Simulation summary

In$_{3}$AlSb$_{4}$ (#10) was studied in r2SCAN meta-GGA, where its average DOS within approximately ±0.2 eV of the Fermi level equals 0.602 states/eV per atom.
In$_{4}$AlN$_{4}$Sb (#160) (+2% biaxial strain in the (0001) plane) was studied in DFT (PBEsol), where its average DOS within approximately ±0.2 eV of the Fermi level equals 0.151 states/eV per atom, its energy relative to the unstrained structure equals 8.563 meV per atom and its mean in-plane stress σ$_{∥}$ (positive = tensile) equals 4.104 GPa.
Ni2Ge (P-62m) was studied in r2SCAN meta-GGA, where its average DOS within approximately ±0.2 eV of the Fermi level equals 0.344 states/eV per atom.
Cd$_{2}$SnZnO$_{4}$ (#10) (at 16 GPa) was studied in WC, where its average DOS within approximately ±0.2 eV of the Fermi level equals 0.098 states/eV per atom.